DFT results

* Sr2RhZrO6 (C2/m): HSE06 electron effective mass along the lightest direction 0.47 mₑ, maximum electron effective mass m*_e,max over all directions 0.87 mₑ, m*_DOS (electrons) 0.36 mₑ, conduction-band effective DOS at 300 K 5.5e+18 cm⁻³, hole eff. mass 2.2 mₑ, effective mass of holes m_h along the lowest-mass direction 1.9 mₑ
* monoclinic Ba₃Rh₂Au₂ (C2/m): r2SCAN ΔE_f -0.52 eV atom⁻¹
* orthorhombic C₅H₄NI (Fdd2): r2SCAN+rVV10 density ρ 2.43 g/cm3
* orthorhombic Sr₅Au₆ (Cmmm): r2SCAN imaginary part of the dielectric constant due to interband transitions at 0.5 eV 40, imaginary part of the dielectric constant due to interband transitions at 0.75 eV 26, imaginary part of the dielectric constant due to interband transitions at 1 eV 22, imaginary part of the dielectric constant due to interband transitions at 1.25 eV 16, imaginary part of the dielectric constant due to interband transitions at 1.5 eV 12, imaginary part of the dielectric constant due to interband transitions at 2 eV 9.1